First-principles data

## GeSb4Se4 (P-3m1)
rev-vdW-DF2 results
density: 5.980 g/cm³
mean distance to the nearest neighbour: 2.852 Å
lattice constant a: 4.121 Å
lattice constant c: 16.53 Å
mean distance from the Se site to its first shell of neighbours: 2.900 Å

## scandium yttrium nitride (Sc4YN5) (Immm, no. 71)
DFT-r2SCAN results
volume: 12 Å³/atom

## gallium aluminum sulfide (GaAl3S6) (R-3, no. 148)
vdW-DF-cx results
mean electron effective mass: 0.24 m_e

## La2ScInO6 (Fm-3m)
DFT-PBE results
volume: 14 Å³/atom

## Cr2MoCN2 (Amm2, no. 38), under 4 GPa
DFT-PBEsol results
longest distance from N to its first shell of neighbours: 2.105 Å
change in volume: -1.046 %

## iridium cobalt nickel silicide (IrCoNiSi6) (Imm2, no. 44)
MS2 results
density of states within about 0.2 eV of the Fermi level: 0.240 states/eV per atom

## Cs2TiPCl (P-6m2, no. 187)
DFT (LDA) results
volume: 34 Å³/atom

## cubic tungstia, biaxially strained by -1% in the (001) plane
DFT-PBE results
remark: without LO-TO splitting
highest zone-center phonon frequency: 606 cm-1